According to r²SCAN, the point defect Ni_B (next to 1 As and 3 P) in B7P2As3Sb2 (#160) (1 in 28) (remark: doubtful: the moment doesn't fit the electron count, so bands are partly filled on this k-mesh) has a net spin moment of the cell of 0.625 μB and a largest spin moment on one atom of 0.334 μB.

At the PET-MAD-S 1.6 (machine-learned potential) level, the Y-Au-In-Ga compound Y4Au2InGa (#12) shows a volume of 23.8 Å³/atom.

According to r²SCAN, the (001) face of zirconium cobalt phosphide ZrCo4P2 (#136) (8.7 Å film) has a density of states within about 0.2 eV of the Fermi level of 0.628 states/eV per atom, a spin polarisation near the Fermi level of -34.09 % and a largest spin moment on one atom of 1.611 μB.

According to r²SCAN, the PdAsO4(110) surface (#109) (4.6 Å film) has a work function of 7.36 eV.

According to r2SCAN+SOC, a neutral Sb interstitial in Zr10CrSb4As (C2) (32-atom cell, from the pure elements) (remark: doubtful: it includes the strain energy of another functional's geometry) has a formation energy of 2.20 eV.

According to r2SCAN+SOC, the (110) surface of V3Ag2 (I4/mmm) (4.2 Å film) (remark: doubtful: it includes the strain energy of another functional's geometry) has a surface energy of 1.75 J/m2.

At the OFR2 level, the neutral point defect v_Ag (site 3 of 4) in Ag-Al compound Ag2Al (#8) (36-atom cell, Al-rich) (remark: doubtful: it includes the strain energy of another functional's geometry) shows a formation energy of 0.76 eV.

According to HSE, the (11-20) surface of RuTlF6 (R-3m) (15.5 Å film) has a largest spin moment on one atom of 1.887 μB.

At the HSE12 level, the (11-20) surface of Y3AsS2 (P-3m1) (9.8 Å film) shows a calculated band gap of 0.00 eV.

At the GGA-PBEsol level, the point defect Ga_Cu in L10 AuCu (#123) (1 in 16) (remark: doubtful: it relaxed to a cell whose proportions differ from the given one's by over 8%) shows a substitution energy of -0.31 eV.

At the r2SCAN+SOC level, the (11-20) face of tantalum tungsten nitride Ta2WN3 (#187) (5.8 Å film) shows a density of states within about 0.2 eV of the Fermi level of 0.551 states/eV per atom.

At the PET-OMAD-S (machine-learned potential) level, the (10-10) face of yttrium platinum zinc silicide Y3PtZn3Si2 (#189) (11.7 Å film) shows a surface energy of 1.46 J/m2.

At the r²SCAN level, the Ag-Al compound Ag5Al2 (#166) shows a lattice constant a of 2.907 Å, a lattice constant c of 48.08 Å, a density of 8.396 g/cm³, a mean distance to the nearest neighbour of 2.810 Å and a shortest distance between two atoms of 2.763 Å.

According to HSEsol, Y10CdAg (I4/mmm) has a calculated band gap of 0.00 eV.

According to r2SCAN+SOC, the (10-11) face of platinum gallium silicide Pt6Ga8Si (#148) (11.7 Å film) has a density of states within about 0.2 eV of the Fermi level of 0.294 states/eV per atom.

At the TPSS level, the neutral point defect Ge_Si in Mg2GeSi2O8 (#12) (26-atom cell, from the pure elements) (remark: doubtful: it includes the strain energy of another functional's geometry) shows a formation energy of 3.26 eV.

At the r2SCAN+SOC level, the (001) face of Ta-Ru-Pt compound Ta5Ru6Pt (#71) (12.7 Å film) shows a work function of 4.75 eV.

According to GGA-PBEsol, the neutral point defect v_Cu (next to 3 Al and 9 Cu) in Ag-Cu-Al compound Ag2Cu3Al2 (#160) (28-atom cell) has a density of states within about 0.4 eV of the Fermi level of 0.311 states/eV per atom.

At the r²SCAN level, the Ti-Fe-Al compound Ti3Fe8Al (#156) (remark: doubtful) shows a density of states within about 0.4 eV of the Fermi level of 0.570 states/eV per atom, a spin polarisation near the Fermi level of -8.60 % and a largest spin moment on one atom of 2.512 μB.

At the PET-MAD-S 1.6 (machine-learned potential) level, the neutral point defect v_Ag in Ba-Au-Ag compound Ba8AuAg3 (#166) (24-atom cell, from the pure elements) shows a formation energy of 0.45 eV.

According to r²SCAN, the point defect Bi_As in aluminum arsenide AlAs (3.7% Bi) has a calculated widest gap near the Fermi level of 1.645 eV and a calculated gap between filled and empty levels of 1.645 eV. In the lab, undoped AlAs (zincblende, F-43m) shows a band gap of 2.15 eV (298 K).

According to HSE, the point defect Ag_Cu in calcium copper iridium oxide CaCu3Ir4O12 (#204) (1 in 6) has a density of states within about 0.4 eV of the Fermi level of 0.308 states/eV per atom.

According to r²SCAN, a neutral Mn-on-Al antisite in MnAu2Al (P4/mmm) (32-atom cell, from the pure elements) (remark: not the ground state) has a formation energy of 0.06 eV.

At the r²SCAN level, Cd2Zn3SeSTe3 (#8) shows a volume of 28.0 Å³/atom.